DFT results

Formula & Space group & Case & Theory & Remark & ∫(ρ↑ − ρ↓) dV over the atom's Voronoi cell [electrons] \\
\hline
silicon & - & nearest-neighbor As$_{Si}$–C$_{i}$ pair, charge 0, spin 1/2, about Cs symmetry, nucleus: Si with 4 Si at 2.35 to 2.36 Å, 5.38 Å from the atom with the most spin, mean of 2 alike & DD-PBE0 on HSE06 geometries & sensitive to the k-mesh & 0.011 \\
baddeleyite-type hafnia & - & Na$_{Hf}$ defect, charge -2, spin 1/2, about C1 symmetry, nucleus: Hf with 7 O at 1.94 to 2.28 Å, 2.1 Å from the atom with the most spin & PBEsol on HSE06 geometries & this charge is never the stable one & -0.008 \\
3C-silicon carbide & F$\bar{4}$3m, No. 216 & nearest-neighbor V$_{C}$–V$_{Si}$ pair, 3C polytype, charge -1, spin 1/2, about Cs symmetry, nucleus: Si with 4 C at 1.83 to 1.91 Å, 1.83 Å from the atom with the most spin, mean of 2 alike & PBEsol on HSE06 geometries & - & 0.013 \\
α-quartz silica & P3$_{2}$21, No. 154 & Cr$_{Si}$ defect, charge 0, spin 1, about C2 symmetry, nucleus: Si with 4 O at 1.61 to 1.62 Å, 3.13 Å from the atom with the most spin, mean of 2 alike, the lower in isotropic coupling's size of 2 such & PBEsol on HSE06 geometries & - & 0.007 \\